Calculated properties

[DFT-HSE06] InGeAs (space group No. 44): theoretical Eg = 0.3 eV
[DFT-r2SCAN] SrLaTe2 (space group No. 164): modulus of rigidity (G) = 23 GPa, Young's modulus E = 60 GPa
[DFT-r2SCAN] B2 PdAl: average volume per atom = 14 Å3/atom
[DFT-r2SCAN] Nd2Th3 (space group No. 166): ΔHf = 0.0 eV per atom
[r²SCAN+rVV10] Heusler TmPd2Sn (remark: 4f moments left out): net magnetic moment μ = 0.0 Bohr magnetons per atom
[PBEsol+DMFT at 600 K] MgTi2O4 (space group No. 160), double counting: following, bands: pbesol, kelvin: 600: magnetic-ion share of the DMFT DOS at the gap edge where that share is smaller (0 if gapless or if a wide band sets the gap) = 0.00 %
[DFT-r2SCAN] FeAl6Si2 (space group P-62m): ΔHf = 0.0 eV per atom
[DFT-r2SCAN] KCaP (space group P4/nmm): net magnetic moment μ = 0.0 Bohr magnetons per atom